Computed values

[rev-vdW-DF2] reaction Mo(CH3C(CH2)(CH3)N)((CH3)3CN)(N(CH3)2)2* → Mo((CH3)3CN)(N(CH3)2)2* + CH3C(CH2)(CH3)N* on Mo(110) (remark: this method puts whole depositions too far uphill): ΔE_rxn (species adsorbed separately) = -1.55 eV
[optB88-vdW//rev-vdW-DF2] Al(N(CH₃)₂)(C₂H₅)* decomposition to Al(N(CH₃)₂)* and C₂H₅* on aluminum-terminated Al₃Ta(110) (remark: this method puts whole depositions too far uphill): ΔE_rxn (species adsorbed separately) = 0.79 eV
[RPBE//rev-vdW-DF2] the reaction NH3* + F* → NH2* + HF* on Al-terminated Al3Ti(110) (remark: not checked against measurements): ΔE_rxn (species adsorbed separately) = 0.93 eV
[r2SCAN+rVV10//rev-vdW-DF2] the reaction SiHI2* → SiI2* + H* on Si-terminated C54-TiSi2(111) (remark: not checked against measurements): ΔE_rxn (species adsorbed separately) = -0.11 eV
[r2SCAN+rVV10//rev-vdW-DF2] reaction Mo(N(CH3)2)4* → Mo(CH3NCH2)(N(CH3)2)3* + H* on Mo/N-terminated β-Mo2N(001) (remark: this method puts whole depositions too far uphill; may include the slab's own magnetism): ΔE_rxn (species adsorbed separately) = -0.27 eV
[RPBE//rev-vdW-DF2] surface reaction cyclo[C(CH₂CH₃)(SiI₂)CHCHCHCH](ads) → EtCp(ads) + SiI₂(ads) on Ni-terminated δ-Ni₂Si(100) (b < a < c setting) (remark: not checked against measurements; a bond is so stretched that an adsorbate may be little more than its pieces): ΔE_rxn (species adsorbed separately) = -0.49 eV
[optB88-vdW//rev-vdW-DF2] reaction Rh(Me-amd)(CO)2* → Rh(CO)2* + Me-amd* on Al/Rh-terminated RhAl(110), Me-amd: N,N'-dimethylacetamidinate (remark: this method puts whole depositions too far uphill): ΔE_rxn (species adsorbed separately) = -0.72 eV
[RPBE//rev-vdW-DF2] bond scission of adsorbed CH₃C(O)CH₂O that gives CH₂C(O)CH₂O* and H* on copper (111) (remark: not checked against measurements): ΔE_rxn (species adsorbed separately) = 0.96 eV
[optB88-vdW//rev-vdW-DF2] the reaction Ru(dmpd)* → Ru* + dmpd* on Ru(0001), dmpd: 2,4-dimethylpentadienyl (remark: this method puts whole depositions too far uphill): ΔE_rxn (species adsorbed separately) = -0.20 eV
[rev-vdW-DF2] the reaction CH3CCCCH2* → CH2CCCCH2* + H* on Co/Si-terminated CoSi2(110) (remark: not checked against measurements): ΔE_rxn (species adsorbed separately) = 0.37 eV
[optB88-vdW//rev-vdW-DF2] Al(CH₃)₂BrCl(ads) + TiBr₃(ads) → Ti(CH₃)Br₃(ads) + Al(CH₃)BrCl(ads) on Al-terminated γ-TiAl(110) (remark: this method puts whole depositions too far uphill): ΔE_rxn (species adsorbed separately) = -0.42 eV
[RPBE//rev-vdW-DF2] surface reaction CH₃OH_ads → CH₂OH_ads + H_ads on TiN(100), N/Ti termination (remark: not checked against measurements): ΔE_rxn (species adsorbed separately) = 1.09 eV
[r2SCAN+rVV10//rev-vdW-DF2] elementary step SiCl₃OH* → SiCl₂OH* + Cl* on Si-terminated MoSi₂(101̄1) (hexagonal phase) (remark: not checked against measurements): ΔE_rxn (species adsorbed separately) = -1.24 eV
[optB88-vdW//rev-vdW-DF2] bond scission of adsorbed WHCl₅ that gives WCl₅* and H* on tungsten (110) (remark: this method puts whole depositions too far uphill; a pose with a barely broken bond is lower): ΔE_rxn (species adsorbed separately) = -1.24 eV
[r2SCAN+rVV10//rev-vdW-DF2] surface decomposition of SiH₂F₂* to SiH₂F* + F* on the Si termination of TaSi₂(101̄2) (remark: not checked against measurements): ΔE_rxn (species adsorbed separately) = 0.18 eV
[RPBE//rev-vdW-DF2] the reaction SiIN(CH3)2* → N(CH3)2* + SiI* on Si-terminated NbSi2(10-12) (remark: not checked against measurements; a pose with a barely broken bond is lower): ΔE_rxn (species adsorbed separately) = -0.43 eV
[RPBE//r2SCAN+rVV10] Re(0001) + 1.0 Cl nm⁻² (terrace), etch step *Re + *Cl → ReCl(g) (the Re is an adatom, and takes Cl from the terrace), simulation cell with a 1.05 nm² cross-section parallel to the surface (remark: not checked against measurements): energy of reaction to the adsorbed products, desorption energy not included = -0.64 eV
[rev-vdW-DF2//r2SCAN+rVV10] β-Si₃N₄(0001) with 6.0 OH/nm² and 6.0 NH/nm², reaction O-H* + RuCpEt(CO)2 → O-Ru(C5H5)(CO)2* + C2H6 (RuCpEt(CO)2 = dicarbonyl(cyclopentadienyl)(ethyl)ruthenium), cell footprint 1.50 nm² (remark: not checked against measurements; the slab has a lower form): reaction energy from the separated reactants to the adsorbed products = -0.97 eV, reaction energy from the separated reactants to the separated products = -0.72 eV, desorption energy of the gaseous by-product = 0.25 eV
[optB88-vdW//rev-vdW-DF2] the reaction Al(N(CH3)2)* → Al* + N(CH3)2* on Al/Ni-terminated NiAl(110) precovered with 6.4 O per nm², 0.94 nm² cell (remark: this method puts whole depositions too far uphill; the search may have missed a lower arrangement of the layer): ΔE_rxn (species adsorbed separately) = 0.69 eV
[rev-vdW-DF2] the reaction Ta((CH3)3CN)N* → Ta((CH3)3CN)* + N* on N-terminated ε-TaN(10-11) (remark: this method puts whole depositions too far uphill): ΔE_rxn (species adsorbed separately) = 0.94 eV
[rev-vdW-DF2] bond scission of adsorbed PF₃ that gives PF₂* and F* on rhodium (211) (remark: not checked against measurements): ΔE_rxn (species adsorbed separately) = -0.12 eV
[optB88-vdW//rev-vdW-DF2] the reaction SiCl2(CH3)2* → SiCl(CH3)2* + Cl* on Ir(111) (remark: not checked against measurements): ΔE_rxn (species adsorbed separately) = -1.07 eV
[optB88-vdW//rev-vdW-DF2] surface decomposition of CH₃NC* to CH₂NC* + H* on the Si termination of Mo₅Si₃(110) (remark: not checked against measurements): ΔE_rxn (species adsorbed separately) = 0.05 eV
[RPBE//rev-vdW-DF2] elementary step Ir(CH₂CHCH₂)₃* → Ir(CH₂CHCH₂)₂* + CH₂CHCH₂* on IrAl(110) with mixed Al/Ir termination (remark: this method puts whole depositions too far uphill; a bond is so stretched that an adsorbate may be little more than its pieces): ΔE_rxn (species adsorbed separately) = -1.94 eV